Simulation summary

## MgTeO4 (Pnc2)
r²SCAN results
bandgap (r2SCAN, SOC not included): 2.20 eV

## Li3Rh3GeO8 (No. 166)
r²SCAN results
bandgap (r2SCAN, SOC not included): 1.75 eV

## CaPb3Br8 (No. 166)
r²SCAN results
bandgap (r2SCAN, SOC not included): 3.01 eV

## Li4SnO4 (No. 63)
r²SCAN results
bandgap (r2SCAN, SOC not included): 3.40 eV

## Sr5Si2N6 (No. 12)
r²SCAN results
bandgap (r2SCAN, SOC not included): 2.35 eV

## YMgAlS4 (Imma)
r²SCAN results
bandgap (r2SCAN, SOC not included): 1.64 eV

## Y6CdSi2S14 (No. 143)
r²SCAN results
bandgap (r2SCAN, SOC not included): 2.37 eV

## KNaMg2P2 (No. 99)
r²SCAN results
bandgap (r2SCAN, SOC not included): 2.02 eV